{"formula": "In2Ga3P2As3", "sg": "R3m", "xc": "DFT-HSE06", "remark": "doubtful: it includes the strain energy of another functional's geometry", "formation energy [eV per atom]": -0.39}
{"formula": "Zn4STe3", "sg": "P3m1", "xc": "PET-MAD-S 1.6 (machine-learned potential)", "bulk modulus [GPa]": 52}
{"formula": "NiCu2Sn4", "sg": "C2/m", "case": "ε_[001] = -1%, uniaxial", "xc": "DFT (LDA)", "volume [Å³ per atom]": 18.0}
{"formula": "GaS", "sg": "R-3m", "case": "strained +3.38% in shear between [1-100] and [0001]", "xc": "rev-vdW-DF2", "energy relative to the unstrained cell [meV/atom]": 0.675, "shear stress [GPa]": 0.270}
{"formula": "Y3Co2Ga", "sg": "P4/mmm", "xc": "DFT-HSE06", "remark": "doubtful", "magnetic moment [μB per atom]": 0.25}
{"formula": "In2AlP2Sb", "sg": "P3m1", "case": "using the In2GaP2Sb cell parameters", "xc": "DFT-PBEsol", "density of states within about 0.2 eV of the Fermi level [states/eV per atom]": 0.056}
{"formula": "AlNb4", "sg": "C2/m", "xc": "DFT-r2SCAN", "lowest optical phonon at the zone centre (negative if imaginary) [cm⁻¹]": 103.1}
{"formula": "Ti3NiPd2Ge3", "sg": "Amm2", "xc": "DFT-r2SCAN", "density [g/cm³]": 7.825, "mean distance to the nearest neighbour [Å]": 2.481, "lattice constant a [Å]": 3.726, "lattice constant b [Å]": 11.31, "lattice constant c [Å]": 6.376, "mean distance from Pd to its 4 nearest neighbours [Å]": 2.514}
{"formula": "Mg2CaBN3", "sg": "P63/mmc", "case": "-1.5% biaxial strain in the (0001) plane, other dimensions held", "xc": "DFT-r2SCAN", "lowest optical phonon at the zone centre (negative if imaginary) [cm⁻¹]": 44.56}
{"formula": "Hf2GaBi3", "sg": "P-4m2", "case": "-4.5% biaxial strain in the (001) plane", "xc": "DFT-PBEsol", "lowest optical phonon at the zone centre (negative if imaginary) [cm⁻¹]": 66.90}
{"formula": "Mg2Cd3SSe4", "sg": "R3m", "case": "+0.75% (0001) biaxial strain", "xc": "r2SCAN0", "calculated band gap [eV]": 2.98}
{"formula": "Mg3HfZr2Ir3In3", "sg": "Imm2", "xc": "DFT-r2SCAN", "highest zone-centre vibration of the computed cell [cm⁻¹]": 312.9, "energy of mixing from MgZrIrIn and MgHfIrIn in the F-43m structure [meV/atom]": -0.438}